{"formula": "single W adatom on a pseudomorphic W bilayer on the Ta(110) surface", "xc": "r2SCAN+rVV10", "remark": "the added element's arrangement is assumed", "nearest-neighbour distance to W at the saddle point for the most facile hop [angstrom]": 2.39, "height above the topmost atom of the clean surface at the saddle point of the lowest-barrier hop [angstrom]": 1.84, "Bader charge at the transition state of the lowest-barrier hop [e]": -0.19, "absolute value of the Hirshfeld-projected spin moment on the adatom, easiest-hop TS [μ_B]": 0.00}
{"formula": "single Fe adatom on unpassivated W-terminated WC(0001)", "xc": "r2SCAN+rVV10", "nearest-neighbour distance to W at the saddle point for the most facile hop [angstrom]": 2.46, "height above the topmost atom of the clean surface at the saddle point of the lowest-barrier hop [angstrom]": 1.94, "Bader charge at the transition state of the lowest-barrier hop [e]": 0.03, "absolute value of the Hirshfeld-projected spin moment on the adatom, easiest-hop TS [μ_B]": 3.01}
{"formula": "single phosphorus atom on the (110) face of tungsten", "xc": "r2SCAN+rVV10", "nearest-neighbour distance to W at the saddle point for the most facile hop [angstrom]": 2.35, "height above the topmost atom of the clean surface at the saddle point of the lowest-barrier hop [angstrom]": 1.89, "Bader charge at the transition state of the lowest-barrier hop [e]": -0.69, "absolute value of the Hirshfeld-projected spin moment on the adatom, easiest-hop TS [μ_B]": 0.00}